Calculated properties

Al3 Mg2 S8 Ti1 (space group R-3m)
functional: r2SCAN meta-GGA
distance to the next valence band of its spin: 1.34 eV

F1 P1 S2 (space group Pnna)
functional: r²SCAN+rVV10
electron mass (along a): 0.54 m_e
electron mass (along b): 1.8 m_e
electron mass (along c): 3.1 m_e